Computed values

- CoAcPH (P4/nmm): r2SCAN magnetic moment 0.2 Bohr magnetons per atom
- In3Tl6Br14 (P3): r2SCAN+rVV10 magnetic moment 0.0 Bohr magnetons per atom
- Ti (Fmmm): r2SCAN magnetic moment 0.0 Bohr magnetons per atom
- Ti3O5F (P-1): r2SCAN+U magnetic moment 0.1 Bohr magnetons per atom